DFT results

TaCu2 in I4/mmm by HSEsol => mean density of states in a window of roughly ±0.2 eV centred on EF 0.681 states/eV per atom, average band velocity magnitude at EF 5.998 10⁵ m/s
CSi2 in I41/amd by WC => mean density of states in a window of roughly ±0.2 eV centred on EF 0.203 states/eV per atom
FeNiP in P-62m, +1.8% shear strain between [11-20] and [0001] by vdW-DF-C09 => mean density of states in a window of roughly ±0.2 eV centred on EF 0.710 states/eV per atom, electron spin polarization in an energy window around EF -65.37 %, maximum local spin moment 1.444 μB
VNi5 in C2/m, +1.5% uniaxial strain along [001], other dimensions held by hybrid DFT (HSE06) => mean density of states in a window of roughly ±0.2 eV centred on EF 0.522 states/eV per atom, strain energy 2.470 meV atom⁻¹, uniaxial stress (+ tensile, − compressive) 4.933 GPa